Calculated properties

compound	symmetry	system	functional	result
RbLiZnF₆ (rubidium lithium zinc fluoride)	P312	+1.5% [0001] uniaxial strain, lateral dimensions fixed	HSE06	density of states within about 0.2 eV of the Fermi energy 0.856 states/eV per atom
intermetallic ScCdGa	P6̄m2	using the ScAgGa cell parameters	BLYP	density of states within about 0.2 eV of the Fermi energy 0.696 states/eV per atom; average Fermi velocity 4.384 10⁵ m/s